Crystal, Space group, Case, Method, Remark, Result
reaction Ru(C6H6)(tmm)* → Ru(cyclo[CCHCHCHCHCH])(tmm)* + H* on Ru(0001) precovered with 10.1 O per nm², -, "1.59 nm² cell, tmm: trimethylenemethane", harmonic transition-state theory on rev-vdW-DF2, "this method missed its lab check on clean surfaces' barriers; may be too fast, as any rise to the separated fragments isn't counted", log10 of the forward rate constant in s⁻¹ at 200 °C 4.5; log10 of the forward rate constant in s⁻¹ at 300 °C 6.0; log10 of the forward rate constant in s⁻¹ at 400 °C 7.1
non-crystalline Ga-Zn oxide of metal composition Ga:Zn = 5:1, -, "O atom (bonded to 2 Ga and 1 Zn; 2.94 Å from the defect) at an O vacancy (charge +2; the missing O was bonded to 2 Ga and 1 Zn; nearest metals Ga at 2.1 Å, Ga at 2.5 Å, Zn at 2.6 Å, Ga at 2.9 Å and Ga at 3.3 Å)", HSE06 on r2SCAN geometries, such values missed their lab check; a learned potential made the glass; includes a lasting rearrangement of the glass, ¹⁷O NMR quadrupolar coupling parameter C_Q 6.30 MHz
bimolecular gas-phase exchange Rh(CH2CHCH2)(CO)2 + GeH4 → RhH(CO)2 + GeH3CH2CHCH2, -, -, transition-state theory with Eckart tunneling on ωB97M-V//ωB97X-D3(BJ), not checked against measurements, log10 of the high-pressure-limit rate constant (cm³ molecule⁻¹ s⁻¹) at 100 °C -23.8; log10 of the high-pressure-limit rate constant (cm³ molecule⁻¹ s⁻¹) at 200 °C -21.3; log10 of the high-pressure-limit rate constant (cm³ molecule⁻¹ s⁻¹) at 300 °C -20.0; log10 of the high-pressure-limit rate constant (cm³ molecule⁻¹ s⁻¹) at 400 °C -19.0
monoclinic HfO2, -, "oxygen divacancy, 3-fold Hf-coordinated O site (mean distance 2.08 Å) and 3-fold Hf-coordinated O site (mean distance 2.08 Å), total magnetic moment 1 μB for q = +3 and 0 μB for q = +2", HISS, "the pair isn't bound at some charges; from an extrapolated curve; such barriers missed their lab check, and real ones can be far lower", "ΔE_b for electron capture, q = +3 (classical, from potential energy curves along the configuration coordinate) 0.68 eV"
monoclinic CoGe, -, -, RPBE, not checked against measurements, "xx component of the squared Drude plasma energy, along a 5.35 eV²; ħ²ω_p,yy² (along b) 36.5 eV²; square of the intraband plasma energy, zz component 8.56 eV²"
zinc-blende CdTe, F-43m, "Si on Cd's site, with the pure elements as reservoirs", HSE, not checked against measurements, "midgap formation energy 2.21 eV; most stable charge state with the Fermi level at midgap 2 e; defect formation energy ΔH_D,q (q = +2, E_F = E_V) 0.63 eV; defect formation energy ΔH_D,q (q = +1, E_F = E_V) 1.64 eV; defect formation energy ΔH_D,q (q = 0, E_F = E_V) 2.77 eV"
"H_i near the Si3N4/Al0.25Ga0.75N interface, both polar faces of Al0.25Ga0.75N", -, "5.8 Å inside Al0.25Ga0.75N from interface 2, where its N face (000-1) meets Si3N4, charge +1 geometry bonded to 1 N, charge -1 geometry bonded to 3 Al", TASK, one site in one model; its depth differs with its charge; the same calculation in HSE06 missed its lab check, thermodynamic charge-state transition energy (+1/-1) from the valence band top of Al0.25Ga0.75N 2.75 eV
MoC, "P-6m2, #187", "vacancy-mediated migration of Cd, substituting for Mo, as a complex with a vacant Mo site", PBEsol on r2SCAN geometries, not checked against measurements, binding energy of the solute–vacancy pair (positive values mean binding) 0.94 eV
α-cristobalite SiO2(101) with 4.9 single silanols per nm², -, "band of the O-H stretch of hydrogen-bonded OH bonded to Si (the lower in wavenumber of 2 such; one mode per cell) at the reacting site before the step In-O-H* + HfCl4 → In-O-HfCl3* + HCl (earlier: InMe3 binds at O-H and loses Me as CH4, then H2O replaces the grafted group's Me with OH, releasing CH4 (twice)), 1.6 nm² cell", GGA-PBEsol, not checked against measurements, surface-normal component of the infrared intensity per cell 190 km/mol
amorphous phase of In-Ga-Zn-O with 1:2:1 cation stoichiometry, -, "O atom (bonded to 1 Ga and 3 Zn; 3.76 Å from the defect) at interstitial H (charge -1; as H on metal; nearest metals Ga at 1.6 Å, Zn at 2.1 Å, In at 2.8 Å, Zn at 3.0 Å and Zn at 3.2 Å)", r²SCAN, "not checked against measurements; a learned potential made the glass; usually not the lowest form at this charge; without the cell's charged background, about 0.2 eV higher per unit of positive charge; with the core hole its sign may differ", initial-state O 1s core-level binding energy shift relative to the O average in the defect-free film 0.20 eV; initial-state O 1s core-level shift (CLS) from the same atom's binding energy in the pristine structure -0.12 eV
AlN, -, "complex of O on the N site and Ti on the Al site, charge +1, spin 1/2, about Cs symmetry, nucleus: Al with 4 N at 1.87 to 1.90 Å, 3.16 Å from the atom with the most spin, mean of 2 alike", DD-PBE0 on HSE06 geometries, the isotropic part lacks core polarization, isotropic ²⁷Al HFCC 11.6 MHz; b(²⁷Al) = (A_∥ − A_iso)/2 1.03 MHz
commensurately strained Al0.25Ga0.75As on (001) GaAs, -, As atom (bonded to 1 Al at 2.42 Å and 3 Ga at 2.45 to 2.49 Å; 4.1 Å from the defect's centre; 4.9 Å into the Al0.25Ga0.75As from the interface) at Ga on As's site (charge -2; 5.0 Å into the Al0.25Ga0.75As from the interface) in a stack, PBEsol ΔSCF on HSE06 geometries, atoms' shifts narrowly missed their lab check; one small model of the interface; the alloy is an ordered stand-in; includes this model's interface dipole, As 3d binding energy shift referenced to the average in the interior of defect-free GaAs -0.53 eV; initial-state part of ΔE_B(As 3d) w.r.t. the mean E_B of interior sites in GaAs with the defect absent -0.58 eV; core-hole screening term in the arsenic 3d photoemission shift from the mean line inside the GaAs before the defect is introduced 0.05 eV